DFT results

At the DFT-r2SCAN level, LiSr4Ag3 (space group Pmm2, #25) shows a field gradient Vzz (Li) of 0.08 ×10²¹ V/m², a field gradient's asymmetry (Li) of 0.94, a quadrupole coupling size (Li) of 0.078 MHz and a highest NQR line (Li) of 0.044 MHz. According to DFT-r2SCAN, Y6Rh5Ir (space group Cmmm, #65) has a states at Fermi level with spin-orbit coupling of 0.38 per eV per atom and a cohesive energy with spin-orbit coupling of 5.64 eV/atom. At the DFT-HSE06 level, ordered Ga0.5Al0.5N (space group Pmc21, #26) shows a calculated band gap of 4.4 eV. According to r2SCAN+rVV10, CsLiAg2Cl4 (space group I-42m, #121) has a distance to the next valence band of 0.72 eV.